Calculated properties

## hydroxylated monoclinic HfO2(-111), with 2.3 terminal OH and 2.3 bridging OH per nm², surface Hf atom (bonded to 6 O, and to O of the adsorbate; 2.0 Å below the adsorbate-free surface's top heavy atom; one of 2 alike) beside intact adsorbed Hf(OMe)4, coverage 0.76 per nm²
HSE06 ΔSCF on r2SCAN+rVV10 geometries results
remark: its lab check passed, but had no case like this; its calibration, in a metal, may not carry over; a bond of the surface opens; less sure for a transition metal in a compound
Hf 4f7/2 core-level binding energy (CLBE, from the surface's pre-adsorption vacuum level, aligned to one measured peak): 21.38 eV